First-principles data

Formula, Theory, Remark, Hopping barrier on the upper terrace [eV], Hopping barrier along the step's foot [eV], "Barrier for descending the step by a hop, from its upper edge [eV]", Ehrlich-Schwoebel barrier by a hop (descent saddle less terrace saddle) [eV], "Barrier for descending the step by exchange, from its upper edge [eV]", Ehrlich-Schwoebel barrier by exchange (descent saddle less terrace saddle) [eV]
lone Ru adatom at a step of Ir(100) whose edge runs along a close-packed row, RPBE, the same calculation in r2SCAN+rVV10 missed its lab check on barriers; functionals disagree on its spin, 1.010, 0.949, 1.311, 0.337, 1.153, 0.178
a single Mn adatom at a close-packed step of Cu(100), RPBE, the same calculation in r2SCAN+rVV10 missed its lab check on barriers, 0.423, 0.277, 0.660, 0.326, 0.440, 0.105
"Rh/Rh(111), single adatom at a B-type step with alternating Rh and W edge atoms", GGA-PBEsol, the same calculation in r2SCAN+rVV10 missed its lab check on barriers; the added element's arrangement is assumed, 0.307, 1.080, 0.353, -0.590, 0.510, -0.433
single Cu adatom at an A step (with a square microfacet) of fcc Co(111), r2SCAN+rVV10, this method missed its lab check on barriers, 0.066, 0.337, 0.703, 0.658, 0.476, 0.431
single Mo adatom at a close-packed step on Mo(110) with Al in every other edge site, r2SCAN+rVV10, "this method missed its lab check on barriers; the adatom is metastable, as it's lower once it enters or rearranges the surface; the slab's magnetism may be an artefact; the added element's arrangement is assumed", 0.626, 0.709, 1.969, 1.812, 0.646, 0.489